Computed values

PBE0-D3(BJ)//ωB97X-D3(BJ) predicts that the gas-phase dissociative electron attachment e⁻ + VO2Br → VO2⁻ + Br (remark: not checked against measurements; the double hybrid and the other functionals disagree) has a 0 K thermochemical limit for the reaction of 1.56 eV.
r2SCAN-D4//ωB97X-D3(BJ) gives the gas-phase dissociative ionization e⁻ + Bi(OtBu) → Bi⁺ + OtBu + 2 e⁻ (remark: not checked against measurements; an atom's spin-orbit lowering may be too small) a 0 K thermochemical limit for the reaction of 9.71 eV.
r2SCAN-D4//ωB97X-D3(BJ) predicts that the gas-phase dissociative ionization e⁻ + ZnH(OH) → ZnH⁺ + OH + 2 e⁻ (remark: not checked against measurements) has a 0 K thermochemical limit for the reaction of 12.35 eV.
ωB97M-V//ωB97X-D3(BJ) gives the gas-phase dissociative ionization e⁻ + Nb(NtBu)(OH)3 → Nb(NtBu)(OH)2 + OH⁺ + 2 e⁻ (remark: not checked against measurements) a 0 K thermochemical limit for the reaction of 17.98 eV.